When ScLiRb₂Cl₆ in Fm3̄m is calculated with r2SCAN+rVV10, the volume is 25.0 Å³ per atom.

We ran HSE06 on ScY₂N₃ in P3̄m1 and found that its volume is 13.4 Å³ per atom.

When Zr2Fe2Ni5 in C2/m is calculated with r2SCAN, the volume is 13.1 Å³ per atom.

We ran r2SCAN on Nb₂C in Fd3̄m and found that its volume is 14.2 Å³ per atom.